## cubic antiperovskite La3AlN, on the lattice of La3InN
PBEsol results
polarization-averaged intraband plasma energy: 3.652 eV
ρ_0λ averaged over transport directions: 18.48 10⁻¹⁶ Ω m²
Poisson's ratio (Voigt–Reuss–Hill average): 0.231
longitudinal wave speed c_L in a polycrystal: 4.594 km s⁻¹
v_t (polycrystal): 2.718 km s⁻¹
θ_D from elastic constants: 302.6 K